First-principles data

| Crystal | Case | Method | Remark | E_seg relative to a substitutional site in bulk Ru (negative if bound) [eV] |
|---|---|---|---|---|
| sulfur at the Σ13 (314̄0)[0001] symmetric tilt boundary of hexagonal close-packed Ru | most favorable interstitial site, 1 solute per 0.83 nm² of boundary | r²SCAN | this method missed its lab check | -1.97 |